the gas-phase dissociative ionization e⁻ + SbI → Sb⁺ + I + 2 e⁻ by CCSD(T)//ωB97X-D3(BJ) (remark: not checked against measurements; an atom's spin-orbit lowering may be too small) → thermochemical threshold Eth(0 K) 10.61 eV